rVV10 predicts that NbMo₂PtS₈ (space group P6̄m2, hexagonal) has a N(E) within ~0.4 eV of EF of 0.422 states/eV per atom.

PBE gives HfRuTi2O8 (space group P2) a N(E) within ~0.4 eV of EF of 0.281 states/eV per atom and a maximum local spin moment of 1.082 μB.

rev-vdW-DF2 gives Sn₃Si₄C₅Ge₂ (space group Cm, monoclinic) a N(E) within ~0.4 eV of EF of 0.190 states/eV per atom.

r2SCAN predicts that SnGeSi₅C₅ (space group Cm, monoclinic) (+2% equibiaxial strain in (001)) has a N(E) within ~0.4 eV of EF of 0.146 states/eV per atom, a strain energy of 7.817 meV per atom and an average in-plane stress (σxx + σyy)/2 (tensile > 0) of 3.594 GPa.